Calculated properties

## In2Ru (Fddd, #70)
DFT-PBEsol results
bulk modulus: 134 GPa

## Zr2Si (dizirconium silicide) (I4/mcm, #140)
DFT-PBEsol results
resistivity times mean free path, ρλ (along c): 11.95 10⁻¹⁶ Ω m²

## AlGa4InNSb5 (Cm, #8)
PET-OMat-S (machine-learned potential) results
lowest optical phonon at the zone centre (negative if imaginary): 36.63 cm⁻¹

## Si7Sn (P-4m2, #115), -1% biaxial strain parallel to (001)
PET-MAD-S 1.6 (machine-learned potential) results
volume: 21.5 Å³ per atom

## bulk Janus 3R-MoSSe, -1.5% biaxial strain parallel to (0001)
rev-vdW-DF2 results
volume: 18.7 Å³ per atom

## LuDyO4 (Cm)
HSE12s results
net magnetic moment: 0.83 μB per atom

## FeIn2RuSc2 (Amm2, #38)
DFT (r2SCAN) results
lowest optical phonon at the zone centre (negative if imaginary): 112.5 cm⁻¹

## TiRu2IrAl2 (Cmmm)
PET-OMAD-S (machine-learned potential) results
volume: 13.5 Å³ per atom

## AsCl5Fr2 (I4mm, #107)
vdW-DF-cx results
computed smallest direct gap: 3.257 eV

## CdF6SrZn (P312, #149), +2% biaxial strain parallel to (0001), zero out-of-plane strain
CHGNet 0.3.0 (machine-learned potential) results
energy relative to the unstrained cell: 5.462 meV/atom
mean in-plane stress, positive in tension: 2.750 GPa

## AsKZn (P6_3/mmc, #194)
DFT (r2SCAN) results
formation energy: -0.61 eV per atom

## hexagonal lanthanum sesquioxide (P-3m1, #164), +0.8% biaxial strain parallel to (10-10)
PET-OMat-S (machine-learned potential) results
energy relative to the unstrained cell: 0.598 meV/atom
mean in-plane stress, positive in tension: 0.741 GPa

## Sc2InAlN4 (P2/m)
PET-OMAD-S (machine-learned potential) results
volume: 10.8 Å³ per atom

## Pd3Se2 (R32)
MACE-MPA-0 (machine-learned potential) results
bulk modulus: 65 GPa

## TaTiZn4 (Pmmm, #47), at the lattice parameters of ZrTiZn4
hybrid DFT (HSE06) results
density of states within about 0.2 eV of the Fermi level: 0.373 states/eV per atom

## AgCaSr2 (P4mm, #99)
DFT-PBEsol results
formation energy: -0.12 eV per atom

## Al2CuGaIr2Ti3 (Amm2, #38)
GAM results
volume: 14.9 Å³ per atom

## CsRbTe2 (Pmc21)
LAK results
remark: doubtful: it includes the strain energy of another functional's geometry
formation energy: -1.02 eV per atom

## Mn6NbTa2V3 (Cmmm, #65)
AM05 results
remark: doubtful: it includes the strain energy of another functional's geometry
formation energy: -0.23 eV per atom

## Cs2RbK3TeS2Se3 (P1)
PET-MAD-S 1.6 (machine-learned potential) results
bulk modulus: 15 GPa

## B2CdO3S3Zr (P1, #1)
hybrid DFT (HSE06) results
volume: 17.7 Å³ per atom

## MgO5TiZr (Cmc2_1, #36), under 4 GPa pressure
DFT (r2SCAN) results
remark: without LO-TO splitting
highest zone-center phonon frequency: 774 cm⁻¹

## Cu2Ag2Zn (I4/mmm)
DFT (r2SCAN) results
density of states within about 0.2 eV of the Fermi level: 0.271 states/eV per atom

## wolframite-type indium orthovanadate, -1.5% biaxial strain parallel to (100)
DFT (r2SCAN) results
static dielectric constant: 32.3